Calculated properties

zinc-blende CdTe, Be atom occupying a Cd lattice site by DD-RSH-CAM -> distance from the Be atom to its nearest neighbour, Te (charge 0) 2.51 Å, displacement of the Be atom from the lattice site (charge 0) 0.06 Å